Calculated properties

With r2SCAN meta-GGA, we obtain for an O atom (neighbours Ga at 1.81 Å (which has 3 O), Ga at 1.86 Å (5 O), Zn at 2.00 Å (4 O); 3.15 Å from the defect) at an O vacancy (charge +1; the missing O was bonded to 2 Ga and 1 Zn; nearest metals Ga at 1.6 Å, Ga at 1.8 Å, Zn at 2.5 Å, Ga at 3.4 Å and Zn at 3.5 Å) in amorphous oxide with a metal composition of In:Ga:Zn = 1:3:6 (remark: a learned potential made the glass; this form is never the stable one in HSE06) a s-like net spin within the atom's PAW radius of 0.002 electrons and a l = 1 projected spin population in the atom's PAW augmentation sphere of 0.063 electrons.
With r2SCAN meta-GGA, we obtain for an In atom (neighbours O at 2.05, 2.07, 2.08, 2.10 and 2.30 Å; nearest metal In at 3.39 Å; 5.14 Å from the defect) at an O vacancy (charge +1; the missing O was bonded to 2 In and 1 Ga; nearest metals In at 1.9 Å, In at 2.0 Å, Ga at 2.1 Å, Ga at 2.9 Å and In at 3.5 Å) in a-InGaZnO$_4$ at a low density of 5.24 g/cm³ (remark: a learned potential made the glass; this form is never the stable one in HSE06) a s-like net spin within the atom's PAW radius of 0.003 electrons, a l = 1 projected spin population in the atom's PAW augmentation sphere of 0.002 electrons and a n$_d$↑ − n$_d$↓ in the atom's PAW sphere of 0.001 electrons.
Calculations on a Ga atom (neighbours O at 1.81, 1.84 and 1.99 Å; nearest metal Zn at 2.68 Å; 1.67 Å from the defect) with the most spin in its sphere at an O vacancy holding one H (charge 0; as H on metal; the missing O was bonded to 3 Ga; nearest metals Ga at 1.7 Å, Ga at 1.9 Å, Ga at 2.1 Å, Zn at 2.6 Å and Zn at 3.4 Å) in amorphous Ga-Zn-O with Ga:Zn = 1:2 with HSE06 on r2SCAN geometries (remark: a learned potential made the glass; it may ionize in a larger cell; this form is never the stable one in HSE06) yield a s-like net spin within the atom's PAW radius of 0.115 electrons, a l = 1 projected spin population in the atom's PAW augmentation sphere of 0.110 electrons and a n$_d$↑ − n$_d$↓ in the atom's PAW sphere of 0.011 electrons.
With LAK on r2SCAN geometries, we obtain for an O atom (neighbours In at 2.06 Å (which has 5 O), In at 2.07 Å (5 O), In at 2.14 Å (5 O); 1.8 Å from the defect) at an O vacancy holding one H (charge 0; as H on metal; the missing O was bonded to 4 In; nearest metals In at 1.9 Å, In at 2.0 Å, In at 2.4 Å, In at 3.8 Å and In at 3.8 Å) in amorphous In-Ga oxide (In:Ga = 3:1) (remark: a learned potential made the glass; it may ionize in a larger cell; this form is never the stable one in HSE06) a s-like net spin within the atom's PAW radius of 0.006 electrons and a l = 1 projected spin population in the atom's PAW augmentation sphere of 0.035 electrons.